rhombohedral GaS (space group R-3m, no. 166), iron substitutional on sulfur, 1 of 26 replaced by DFT-HSE06 (remark: doubtful: it includes the strain energy of another functional's geometry) -> ΔE_sub 4.28 eV
monoclinic Rh₈Pt₃ (space group C2/m, no. 12), gold substitutional on rhodium (site 1 of 4), 1 of 24 replaced by optPBE-vdW (remark: doubtful: it includes the strain energy of another functional's geometry) -> ΔE_sub 0.61 eV
tetragonal Ni₂ZrGe₂ (space group I4/mmm, no. 139), zinc substitutional on germanium, 1 of 10 replaced by r2SCAN+rVV10+SOC (remark: doubtful: it includes the strain energy of another functional's geometry) -> ΔE_sub 0.96 eV
rhombohedral SrMo₆Se₈ (space group R-3, no. 148), tungsten substitutional on molybdenum, 1 of 12 replaced by DFT-PBEsol -> ΔE_sub 0.50 eV
Mg3Pd2Ag3 (space group P-62m), Cd substituting for Mg, 1 in 9 by r2SCAN+rVV10 (remark: doubtful: it includes the strain energy of another functional's geometry) -> ΔE_sub 0.35 eV
monoclinic Ga₈TeSe₃S₄ (space group Pm, no. 6), bromine substitutional on sulfur (site 1 of 4), 1 of 8 replaced by r2SCAN+D3(BJ) -> ΔE_sub 1.30 eV
Fe3Al (space group P4/mmm), Mo substituting for Fe (next to 4 Al and 10 Fe), 1 in 24 by rMS-RPBEl (remark: doubtful: it includes the strain energy of another functional's geometry) -> ΔE_sub 2.39 eV
Ba2SrTeO6 (space group R-3), Na substituting for Ba, 1 in 8 by DFT-r2SCAN -> ΔE_sub 5.25 eV
tetragonal TaW₆Mo (space group P4/mmm, no. 123), niobium substitutional on tantalum, 1 of 4 replaced by DFT-PBEsol -> ΔE_sub 0.11 eV
B5P2AsSb2 (space group C2), Se substituting for Sb, 1 in 8 by mBEEF (remark: doubtful: it includes the strain energy of another functional's geometry) -> ΔE_sub 1.06 eV
Ge6SSeTe4 (space group P3m1), Cl substituting for S, 1 in 4 by rVV10 (remark: doubtful) -> ΔE_sub -0.06 eV
tetragonal ZrW₄O₁₂ (space group I4/mmm, no. 139), molybdenum substitutional on tungsten, 1 of 8 replaced by vdW-DF2 -> ΔE_sub 0.24 eV
chalcopyrite CuAlS2 (space group I-42d), Au substituting for Al, 1 in 8 by DFT-HSE06 (remark: doubtful: it includes the strain energy of another functional's geometry) -> ΔE_sub 4.67 eV
half-Heusler ErNiSb (space group F-43m, no. 216), silicon substitutional on antimony, 1 of 8 replaced by DFT-r2SCAN -> ΔE_sub 1.12 eV
Ta2N (space group P-31m), Ag substituting for Ta, 1 in 18 by DFT-PBEsol -> ΔE_sub 3.37 eV
trigonal CdHg₃Zn₂S₆ (space group P3m1, no. 156), magnesium substitutional on zinc (site 2 of 2), 1 of 6 replaced by WC (remark: doubtful: it includes the strain energy of another functional's geometry) -> ΔE_sub -1.49 eV
tetragonal LaVO₄, gold substitutional on vanadium, 1 of 6 replaced by vdW-DF-C09 (remark: doubtful: it includes the strain energy of another functional's geometry) -> ΔE_sub 12.78 eV
monoclinic Ca₂MnGaO₅ (space group Cm, no. 8), phosphorus substitutional on oxygen (next to 1 Ga), 1 of 20 replaced by DFT-r2SCAN -> ΔE_sub 5.24 eV
orthorhombic RbCu₂VS₄ (space group Ama2, no. 40), potassium substitutional on rubidium, 1 of 4 replaced by DFT-r2SCAN -> ΔE_sub 0.16 eV
orthorhombic BaCo₂S₃ (space group Cmcm, no. 63), nitrogen substitutional on sulfur (4-fold site), 1 of 12 replaced by BEEF-vdW (remark: doubtful: it includes the strain energy of another functional's geometry) -> ΔE_sub 1.16 eV
In2Al2P3Sb (space group R3m), Te substituting for Sb, 1 in 4 by PET-MAD-S 1.6 (machine-learned potential) -> ΔE_sub -0.46 eV
AlB2-type ZrB2 (space group P6/mmm), Ir substituting for Zr, 1 in 8 by DFT (LDA) -> ΔE_sub 5.05 eV
Zr3Zn3N (space group Fd-3m), Ta substituting for Zr, 1 in 12 by DFT-PBEsol -> ΔE_sub 0.80 eV
C15 TiCo₂ (space group Fd-3m, no. 227), gold substitutional on cobalt, 1 of 16 replaced by DFT-r2SCAN (remark: doubtful: it includes the strain energy of another functional's geometry) -> ΔE_sub -0.87 eV
rhombohedral LiSr₃NbO₆ (space group R-3c, no. 167), sodium substitutional on lithium, 1 of 4 replaced by DFT-HSE06 (remark: doubtful: it includes the strain energy of another functional's geometry) -> ΔE_sub 0.55 eV
Sr3CaFe4O12 (space group Amm2), Ba substituting for Sr (site 3 of 3), 1 in 6 by OFR2 (remark: doubtful: it includes the strain energy of another functional's geometry) -> ΔE_sub 0.45 eV
rhombohedral ordered ZnS₀.₇₅Te₀.₂₅ (space group R3m, no. 160), chlorine substitutional on tellurium (site 2 of 2), 1 of 6 replaced by SevenNet-l3i5 (machine-learned potential) -> ΔE_sub -0.99 eV
monoclinic In₃Se₂S (space group C2/m, no. 12), iodine substitutional on sulfur, 1 of 6 replaced by PET-OMat-S (machine-learned potential) (remark: doubtful: it includes the strain energy of another functional's geometry) -> ΔE_sub 0.53 eV
ilmenite-type ZnSnO₃, molybdenum substitutional on zinc, 1 of 8 replaced by DFT-r2SCAN -> ΔE_sub 1.46 eV
triclinic La₆BiSb₃Te₂ (space group P-1, no. 2), potassium substitutional on lanthanum (next to 1 Bi, 3 Sb and 2 Te), 1 of 18 replaced by r2SCAN+SOC (remark: doubtful: it includes the strain energy of another functional's geometry) -> ΔE_sub 1.50 eV
wolframite-type ScNbO4 (space group P2/c), Al substituting for Sc, 1 in 4 by PET-OMat-S (machine-learned potential) -> ΔE_sub 2.03 eV
trigonal Mg₃Nb₆O₁₁ (space group P-3m1, no. 164), arsenic substitutional on oxygen (next to 1 Mg and 3 Nb), 1 of 22 replaced by MS0 (remark: doubtful: it includes the strain energy of another functional's geometry) -> ΔE_sub 6.37 eV